amorphous InGaZnO4, H atom (of a hydroxyl; nearest O at 0.974 and 2.32 Å; its O has Zn at 2.08 Å (which has 4 O), Ga at 2.13 Å (5 O), In at 2.18 Å (5 O)) at interstitial H (charge +1; as a hydroxyl; nearest metals Zn at 2.5 Å, Ga at 2.5 Å, In at 2.6 Å, In at 3.4 Å and In at 3.4 Å) / HSE06 on r²SCAN geometries (remark: such values missed their lab check, which had only other elements; a learned potential made the glass) / ²H quadrupole coupling constant C_Q 0.277 MHz / asymmetry ηQ of the quadrupole coupling tensor 0.06